Within TASK, interstitial O near the interface of amorphous ZrO2 on amorphous Al2O3 (1.2 Å into the amorphous Al2O3 from interface 2, bonded to 1 Al + 1 O + 1 Zr at charge 0, bonded to 2 Al + 1 Zr at charge -2) (remark: one site in one model; shallow levels aren't counted; the defect moves or rebonds away from this site; its depth differs with its charge) is found to have a stable charge state at the VBM of amorphous ZrO₂ of 0.00 e and a thermodynamically stable charge state for EF at the a-ZrO₂ CBM of -2 e.